Simulation summary

Calculations on the tetragonal VNi₃(001)/cubic Cu(100) interface, coincidence cell 2 with r²SCAN+rVV10 yield a work of separation of 4.99 J/m^2, a d_min (film–substrate) of 2.52 Å and a ΔΦ (VNi₃ relative to Cu) of 0.186 eV.

Calculations on Cmce LaOS(110) on P21/m V2O5(001) with r²SCAN+rVV10 yield a work of separation of 0.771 J/m^2, a d_min (film–substrate) of 2.56 Å and an interface dipole of -3.60 eV.

With r²SCAN+rVV10, we obtain for the 2D heterostructure PtSeS/Mo₀.₇₅W₀.₂₅Te₂ an interface binding energy of 16.1 meV Å⁻², a d_interlayer of 3.58 Å and an interface dipole of 0.215 eV.

With r²SCAN+rVV10, we obtain for the cubic SiGe(110)/cubic YNiSb(110) interface a work of separation of 2.03 J/m^2, a d_min (film–substrate) of 2.26 Å and an interface dipole of 1.41 eV.

With r²SCAN+rVV10, we obtain for the monoclinic Ca₃WO₆(101̄)/cubic ZnCr₂O₄(110) interface a work of separation of 2.73 J/m^2, a d_min (film–substrate) of 1.88 Å and an interface dipole of -1.24 eV.

With r²SCAN+rVV10, we obtain for the tetragonal CuGaS₂(103)/orthorhombic FeP₂(010) interface a work of separation of 1.20 J/m^2, a d_min (film–substrate) of 2.17 Å and an interface dipole of 0.171 eV.

Calculations on yttrium germanide (Y₂Ge) (space group #63) with DFT-r2SCAN yield a volume per atom of 26.6 Å^3/atom.

Calculations on the monoclinic CoGe(001)/hexagonal Er(101̄0) interface with r²SCAN+rVV10 yield a work of separation of 4.10 J/m^2, a d_min (film–substrate) of 2.58 Å and a ΔΦ (CoGe relative to Er) of 0.140 eV.

Calculations on tetragonal MoO₂(001) on tetragonal CaHBr(001), coincidence cell 2 with r²SCAN+rVV10 with HSE06 band edges (remark: this method failed a lab check: a barrier's change between two metals on one substrate) yield an electron Schottky barrier of 1.57 eV and a hole Schottky barrier of 3.58 eV.

Calculations on the β-(Al₀.₆₂₅Ga₀.₃₇₅)₂O₃/β-Al₀.₅In₀.₅GaO₃ interface on β-Ga₂O₃(010) with a dielectric-dependent hybrid+SOC (remark: this method failed a lab check: barrier for holes) yield a valence-band offset (β-(Al0.625Ga0.375)2O3 minus β-Al0.5In0.5GaO3) of -0.293 eV.

With r²SCAN+rVV10, we obtain for hafnium tantalum germanide (Hf₃Ta₂Ge₃) (space group #193) a B0 of 167 GPa.

Calculations on the cubic TmMg(110)/cubic Cu(110) interface, coincidence cell 4 with r²SCAN+rVV10 yield a work of separation of 2.89 J/m^2, a d_min (film–substrate) of 2.48 Å and a ΔΦ (TmMg relative to Cu) of -0.724 eV.

Calculations on a cubic BeS(111)B/rhombohedral RbHoO₂(0001) junction with r²SCAN+rVV10 with HSE06 band edges (remark: 4f levels left out) yield a valence-band offset (BeS minus RbHoO₂) of 1.62 eV and a conduction-band offset (BeS minus RbHoO₂) of 0.635 eV.

With r²SCAN+rVV10, we obtain for the rhombohedral GeSb₂Te₄(0001)/monoclinic V₂O₅(001) interface a work of separation of 0.416 J/m^2, a d_min (film–substrate) of 2.94 Å and an interface dipole of -2.82 eV.

With r²SCAN+rVV10, we obtain for the cubic TmMg(110)/rhombohedral CaCN₂(011̄2) interface a d_min (film–substrate) of 2.32 Å and an interface dipole of 2.03 eV.

With a dielectric-dependent hybrid+SOC, we obtain for β-Al0.75In0.25GaO3/β-Al1.5Ga0.5O3 on β-Al0.5Ga1.5O3(001) a conduction-band offset (β-Al₁.₅Ga₀.₅O₃ minus β-Al₀.₇₅In₀.₂₅GaO₃) of 0.907 eV, a computed band gap of β-Al₀.₇₅In₀.₂₅GaO₃ of 5.58 eV and a computed band gap of β-Al₁.₅Ga₀.₅O₃ of 6.75 eV.

Calculations on the 2D heterostructure WTeSe/MoSeS with r²SCAN+rVV10 with HSE06 band edges (remark: this method failed a lab check: barrier for holes) yield a valence-band offset (MoSeS minus WTeSe) of -0.862 eV.

With r²SCAN+rVV10, we obtain for R-3m LiPb(10-11) on Cmce Ta3I7(001) a d_min (film–substrate) of 2.79 Å and an interface dipole of -1.93 eV.

Calculations on the orthorhombic Ca₃SiO(001)/cubic Mg₂Si(110) interface with r²SCAN+rVV10 yield a work of separation of 1.19 J/m^2, a d_min (film–substrate) of 2.91 Å and an interface dipole of -1.56 eV.

With r²SCAN+rVV10, we obtain for Pm-3m MgAu(110) on Pmmn Cu3Sn(100) a work of separation of 1.99 J/m^2, a d_min (film–substrate) of 2.67 Å and a ΔΦ (MgAu relative to Cu₃Sn) of -0.654 eV.

With r²SCAN with hybrid band edges, we obtain for amorphous Hf0.8Al0.2O1.16N0.5 on GaN (remark: a learned potential made the glass) a valence-band offset (GaN minus Hf₀.₈Al₀.₂O₁.₁₆N₀.₅) of 0.170 eV.

With r²SCAN+rVV10, we obtain for the orthorhombic Ni₂Si(100)/cubic Fe(110) interface a work of separation of 4.22 J/m^2, a d_min (film–substrate) of 2.26 Å and a ΔΦ (Ni₂Si relative to Fe) of -0.187 eV.

With r²SCAN+rVV10 with HSE06 band edges, we obtain for the 2D heterostructure WS₂/HfSe₂ (remark: this method failed a lab check: barrier for holes) a valence-band offset (HfSe₂ minus WS₂) of -0.0186 eV.

Calculations on magnesium zinc sulfide (MgZn₂S₃) (space group #36) with DFT-HSE06 yield a computed Eg (direct) of 3.88 eV.